Computed values

r2SCAN+rVV10 run on RbCeAuSe3 [Cmcm] finished: crystallographic density D_x = 6.47 g/cm³, energy above the convex hull of competing phases = -11 meV per atom, cohesive energy E_c = 4.24 eV/atom
r²SCAN run on Y2MgGeO6 [P21/c] finished: crystallographic density D_x = 5.63 g/cm³, energy above the convex hull of competing phases = -5 meV per atom, cohesive energy E_c = 6.23 eV/atom